Formula; Symmetry; experimental value; Theory; Result
PbSnTe₂ (lead tin telluride); R3̄m; -; r2SCAN+rVV10; "theoretical density 7.28 g/cm³; decomposition energy (negative if stable) 5 meV/atom; E_coh 3.25 eV per atom"
SrO₂ (strontium oxide); I4/mmm; density 4.78 g/cm³; DFT-r2SCAN; "theoretical density 4.75 g/cm³; decomposition energy (negative if stable) 10 meV/atom; E_coh 4.56 eV per atom"
ScZr2Si2; P4/mbm; -; r2SCAN+rVV10; "theoretical density 5.04 g/cm³; decomposition energy (negative if stable) 21 meV/atom; E_coh 6.05 eV per atom; total DOS at the Fermi energy 0.66 per eV per atom"
La₃AgSnS₇ (lanthanum silver tin sulfide); P6₃; density 5.158 g/cm³ (hexagonal, X-ray density); DFT-r2SCAN; "theoretical density 5.01 g/cm³; decomposition energy (negative if stable) -16 meV/atom; E_coh 4.96 eV per atom"